Crystal  Symmetry  Theory  Reflectance at a wavelength of 450 nm [%]  Reflectance at a wavelength of 550 nm [%]  Reflectance at a wavelength of 633 nm [%]  Reflectance at a wavelength of 650 nm [%]
Al₃CuPd₂  P3̄m1, #164  r2SCAN meta-GGA  46  45  43  46
PtNb₅Ta₂  I4/mmm, #139  r2SCAN meta-GGA  60  64  67  67